DFT results

r2SCAN predicts that decohesion at a (111) layer of platinum atoms substituting for rhodium in rhodium metal (Fm-3m, cubic) (Pt coverage 4.0 atoms nm⁻² or 1 per 4 primitive 1×1 cells, no net cell charge, cleavage through a 2.19 Å interlayer gap) (remark: r2SCAN probably overstates the clean faces' magnetism) has a decohesion energy for complete rigid separation of 4.349 J/m^2.
r2SCAN predicts that decohesion at a (100) layer of nickel atoms substituting for copper in copper (Fm-3m, cubic) (Ni coverage 3.92 atoms nm⁻² or 1 per 4 primitive 1×1 cells, no net cell charge, cleavage through a 1.79 Å interlayer gap) has an energy per unit area to pull the two half-crystals rigidly apart by 0.25 Å of 0.283 J/m^2, an energy per unit area to pull the two half-crystals rigidly apart by 0.45 Å of 0.731 J/m^2, an energy per unit area to pull the two half-crystals rigidly apart by 0.57 Å of 1.031 J/m^2, an energy per unit area to pull the two half-crystals rigidly apart by 0.65 Å of 1.232 J/m^2, an energy per unit area to pull the two half-crystals rigidly apart by 0.9 Å of 1.827 J/m^2 and an energy per unit area to pull the two half-crystals rigidly apart by 1.4 Å of 2.718 J/m^2.